{"formula": "Ba2AgCuSb2", "sg": "P-6m2, no. 187", "xc": "HSE06", "effective mass of electrons [m0]": 0.27}
{"formula": "NbAuIn2", "sg": "P4/mmm, no. 123", "case": "on the lattice of NbCuIn2", "xc": "r2SCAN+SOC", "density of states N(E) averaged over approximately E_F ± 0.2 eV [states/eV per atom]": 0.259, "mean Fermi velocity ⟨v_F⟩ [10⁵ m/s]": 5.826}